Calculated properties

r2SCAN+rVV10 gives A-site-ordered perovskite YFe4Cu3O12 (remark: doubtful) a density of states within about 0.4 eV of the Fermi level of 0.228 states/eV per atom, a spin polarisation near the Fermi level of 29.12 % and a largest spin moment on one atom of 3.440 μB. HSE06 predicts that orthorhombic WPd2Pt (No. 69) has a density of states within about 0.4 eV of the Fermi level of 0.386 states/eV per atom. PBEsol gives a B-on-C substitution (BC) (next to 1 Mo and 1 W) in monoclinic La2WMoC3 (No. 8) (B doping level: 16.7%) a density of states within about 0.4 eV of the Fermi level of 0.528 states/eV per atom. GFN1-xTB (tight binding) gives trigonal NbW3Se7Te (No. 156) a density of states within about 0.4 eV of the Fermi level of 0.360 states/eV per atom.